amorphous HfO₂ with 6.7 OH/nm², MoO2Cl2 adsorbed on a full inhibitor layer of bis(dimethylamino)dimethylsilane (bound by SiMe2(NMe2)2 + H* → SiC4H12N* + C2H7N; 1.7 per nm²), less one molecule per cell,, 1.19 nm² cell by HSE06-D3(BJ)//r²SCAN+rVV10 (remark: not checked against measurements; includes a rearrangement of the surface; one patch of a glass that a learned potential made) → ΔE_ads for the molecularly adsorbed state (negative = stable) -1.58 eV